Formula; Symmetry; Method; Result
LiGdP4O12; C2/c; r2SCAN; "quadrupole coupling size (Gd) 194 MHz; highest NQR line (Gd) 107 MHz"
CaCuSi; P63/mmc; r2SCAN; "quadrupole coupling size (Cu) 16.7 MHz; highest NQR line (Cu) 8.36 MHz"
Li2BaMnV2O8; P-3; r²SCAN+U; "quadrupole coupling size (Ba) 46.8 MHz; highest NQR line (Ba) 23.4 MHz; field gradient Vzz (Mn) -1.37 ×10²¹ V/m²; field gradient's asymmetry (Mn) 0.00; quadrupole coupling size (Mn) 10.9 MHz; highest NQR line (Mn) 3.28 MHz"
KCrHfS4; P2/m; r2SCAN; "quadrupole coupling size (Cr) 4.53 MHz; highest NQR line (Cr) 2.48 MHz; field gradient Vzz (Hf) -3.54 ×10²¹ V/m²; field gradient's asymmetry (Hf) 0.46; quadrupole coupling size (Hf) 288 MHz; highest NQR line (Hf) 60.5 MHz"